{"formula": "Ge-doped Σ11 (113)[1-10] symmetric tilt grain boundary in fcc Cu", "case": "area per solute atom of 0.85 nm²", "xc": "r2SCAN", "remark": "this method missed its lab check", "segregation energy from a substitutional site in bulk Cu (negative if bound) (most stable site) [eV]": -0.15}